Computed values

PBEsol ΔSCF on r2SCAN+rVV10 geometries predicts that a surface Ge atom (bonded to 3 Ge, and to C of the adsorbate; 0.6 Å below the adsorbate-free surface's top heavy atom) beside reacted Mo(CO)6 (split into C5MoO5 (on Ge) and CO (on Ge)) on clean Ge(100)-p(2×2) surface with asymmetric dimers (coverage 0.78 per nm²) (remark: its lab check passed, but had no case like this; a 3p hole stands in for the 3d one; other products may be lower) has a binding energy E_b of the germanium 3d5/2 level with respect to the vacuum level of the surface without adsorbates (calibrated to one measured line) of 34.36 eV and a XPS chemical shift of Ge 3d5/2 from the substrate component of 0.53 eV.